Simulation summary

r²SCAN+rVV10 run on Cu2AlTe3 in Cc finished: number of 3d electrons per copper atom in filled states = 9.8, DOS-weighted average of E − EF over occupied Cu 3d states = -2.42 eV, number of 3p electrons per aluminum atom in filled states = 1.8, number of 5s electrons per tellurium atom in filled states = 1.7, DOS-weighted average of E − EF over occupied Te 5s states = -11.49 eV, number of 5p electrons per tellurium atom in filled states = 4.5
r2SCAN run on BaLaSn in I4/mmm, No. 139 finished: Ba-5d N(EF) per eV per Ba atom = 0.24, La-5d N(EF) per eV per La atom = 0.77, La-4f N(EF) per eV per La atom = 0.084, Sn-5s N(EF) per eV per Sn atom = 0.007, Sn-5p N(EF) per eV per Sn atom = 0.28
r²SCAN + spin-orbit coupling run on Na2LiAsS4 in I-42m, No. 121 finished: Eg (r2SCAN+SOC) = 1.96 eV
r2SCAN run on Y4RuIr in C2/c, No. 15 finished: ε2^inter(3 eV) = 16, ε2^inter(5 eV) = 6.7